DFT results

2H delafossite copper(I) ferrite, start: r²SCAN by spin-polarised G0W0@r²SCAN (with PBEsol+U's spin-orbit coupling added) -> E_g (r²SCAN+G₀W₀+SOC) 1.25 eV, exchange splitting of the conduction band edge from G0W0 on top of r2SCAN including spin-orbit coupling 0.00 eV, position of the lowest empty d state relative to the CBM from r²SCAN-based G₀W₀ with spin-orbit coupling 0.00 eV
GeIrO3 (Pm, No. 6) by r2SCAN -> calculated density 10.06 g/cc, formation energy with respect to competing phases 104 meV atom⁻¹, E_coh per atom 5.18 eV per atom, total DOS at the Fermi energy 0.19 per eV per atom